{"compound": "M'-lutetium tantalate", "space_group": "P2/c, No. 13", "system": "Ta-site W", "method": "r²SCAN with HSE06 band edges", "number of unpaired electrons in the +1 charge state": 0.00, "number of unpaired electrons in the 0 charge state": 1, "number of unpaired electrons in the -1 charge state": 2}
{"compound": "CrVMo2O6", "space_group": "R3, No. 146", "system": "(11-20) facet, terminated by O over O and O, from the bulk band edges", "method": "HSE06", "electron affinity χ [eV]": 3.11}
{"compound": "CdSb2F8", "space_group": "C2/m, No. 12", "method": "HSE06", "calculated monolayer bandgap E_g [eV]": 5.87}
{"compound": "SrAlF5", "space_group": "P21/c", "system": "S on F's site, site 4e at 0.22 0.61 0.85, in the growth that favours it most", "method": "r²SCAN with HSE06 band edges", "remark": "further charges may be stable", "formation energy with the Fermi level at midgap [eV]": 2.76}
{"compound": "m-hafnium dioxide", "system": "N-Y pair (N_O–Y_Hf)", "method": "HSE06", "remark": "the host may rearrange around N_O–Y_Hf(+2)", "charge-state transition level (2+/3+) referenced to the VBM [eV]": 1.52, "charge-state transition level (2+/3+) under the CBM [eV]": 4.16}
{"compound": "Ga2TeS2", "space_group": "I41md, No. 109", "system": "missing S atom", "method": "r²SCAN+rVV10 with HSE06 band edges", "full width at half maximum of the emission band at 300 K for hole capture at charge -1 [eV]": 0.44}
{"compound": "osmium sesquisilicide (Os2Si3)", "space_group": "Pbcn, No. 60", "system": "Si-site Ga, 8d site (0.13, 0.4, 0.4)", "method": "DD-RSH-CAM", "charge-state transition level (−/0) referenced to the VBM [eV]": 0.00, "charge-state transition level (−/0) under the CBM [eV]": 1.17}
{"compound": "Zn2Ni3O8", "space_group": "P63mc, No. 186", "system": "(10-10) facet, terminated by 2 O over Zn2NiO, from the bulk band edges", "method": "HSE06", "ionization energy [eV]": 8.40}